Computed values

PBEsol on HSE06 geometries predicts that the yttrium interstitial (Y_{i}) in diamond cubic Si (Fd-3m) (charge +1, spin 1, about C3v symmetry, nucleus: Si with 4 Si at 2.34 to 2.54 Å and 1 Y at 2.82 Å, 2.82 Å from the atom with the most spin, mean of 3 alike) (remark: the ground state is unsure; the isotropic part lacks core polarization) has a ²⁹Si a_iso of 1.30 MHz and an A_dip(²⁹Si) (A∥ = A_iso + 2A_dip) of -1.48 MHz.